At the r2SCAN+rVV10 level, one H2 molecule in a-ZrSiO4 (most favorable site in one cell, center to nearest glass atom 2.81 Å before insertion, shortest contact after insertion 2.61 Å for H–O, no thermal motion) (remark: a learned potential made the glass) shows a sum of the net Bader charges of the molecule's atoms of 0.01 e, a guest molecule bond length of 0.747 Å, a Δr_max of the host atoms of 0.03 Å and a strain energy stored in the glass of 0.00 eV.

At the TASK on r2SCAN+rVV10 geometries level, ferroelectric orthorhombic (Pca2_1) Hf0.5Zr0.5O2(111) sandwiched between short-circuited Pt(111) electrodes (6 cation planes thick, ordered alloy, fcc Pt strained to fit the film, abrupt single-domain model, polarization counted from cubic fluorite, with 1 O added for each outermost cation at its top interface, polarized away from the top interface) (remark: not checked against measurements; an electrode reconstructed; an electrode reconstructed in the reference capacitor) shows a top-interface CBO shift from the stoichiometric-interface value of 0.75 eV.

According to HSE06+rVV10 on r2SCAN+rVV10 geometries, Sn/1T-TiS2 monolayer with one upper-face S monovacancy (one Sn atom, no substrate) (remark: the same calculation in r2SCAN+rVV10 missed its lab check) has an energy change from an adatom on the pristine sheet to the most stable site of -0.11 eV.

At the PBEsol at r2SCAN's lattice level, a Ga–Mg defect pair (Ga(Si)–Mg(Si)) in 4H-SiC (4H polytype, charge -1, Cs symmetry, local vibrational mode: the 3rd highest of 3, mostly of atoms other than the defect's Mg, in a phonon gap) (remark: its lab check passed, but had no case like this; the ground state's spin is unsure) shows a ν_harm of 648 cm⁻¹.